## La4Mn3FeSi4 (Pmm2), +3% biaxial strain in the (001) plane
PW91 results
magnetic moment per atom: 0.4 μB per atom

## C15 Mn2Zr (Fd-3m), FM ordering
r2SCAN results
magnetic moment per atom: 0.8 μB per atom

## KCoO2 (I-42d)
LDA results
magnetic moment per atom: 0.0 μB per atom

## MnCrBa2O6 (P-3m1)
PBE results
magnetic moment per atom: 0.4 μB per atom

## rutile vanadium(IV) oxide (P42/mnm), magnetic moments reversed on every other (110) plane
PBE results
magnetic moment per atom: 0.0 μB per atom

## NaNiO2 (sodium nickel dioxide) (Cmcm), magnetic moments reversed on every other (010) plane
PBEsol results
magnetic moment per atom: 0.0 μB per atom

## SnVS4 (Cmmm), at 3 GPa
PBEsol results
magnetic moment per atom: 0.2 μB per atom

## Ni4Mn2Mo2P3 (Pmmn)
PBE results
magnetic moment per atom: 0.0 μB per atom

## SbVTe4 (P-6m2)
r2SCAN results
magnetic moment per atom: 0.2 μB per atom

## NiPt (R-3m)
PW91 results
magnetic moment per atom: 0.5 μB per atom
measured: NiPt (disordered, Fm-3m): saturation moment per atom = 0.25 μB (disordered, vibrating sample magnetometer)

## Mn2MgSe4 (Fd-3m), FM ordering
PBE results
magnetic moment per atom: 0.6 μB per atom

## SnFeMn (P63/mmc)
PBEsol results
magnetic moment per atom: 1.4 μB per atom

## HgNdMgNa (F-43m)
PBE results
remark: not the ground state
magnetic moment per atom: 1.0 μB per atom

## YFeO3 (YFO) (Pm-3m)
PBE+U results
magnetic moment per atom: 1.0 μB per atom

## Co2Mn6CN (P4/mmm), at the lattice parameters of Mn6Hg2CN
revPBE results
magnetic moment per atom: 2.3 μB per atom

## ZnCu2Cl6 (C2/m)
optB88-vdW results
magnetic moment per atom: 0.2 μB per atom

## MnTlNiO4 (Imma)
PBE+U results
magnetic moment per atom: 0.3 μB per atom

## AlVO3 (R-3)
r2SCAN results
magnetic moment per atom: 0.4 μB per atom

## MnZnTe2 (R3m), on the lattice of CoZnTe2
PBEsol results
magnetic moment per atom: 1.1 μB per atom

## MnCrPSb (P3m1), at the lattice parameters of CrMnPAs
PBEsol results
magnetic moment per atom: 0.8 μB per atom

## NiCoO2 (R-3m), -3.6% equibiaxial strain in (0001)
revPBE results
magnetic moment per atom: 0.2 μB per atom

## MnCoFe2 (R3m)
BLYP results
remark: doubtful
magnetic moment per atom: 0.9 μB per atom

## MnIr (P4/mmm)
PBE results
magnetic moment per atom: 0.0 μB per atom

## Ni2FeTeO6 (R3)
PBE results
magnetic moment per atom: 0.4 μB per atom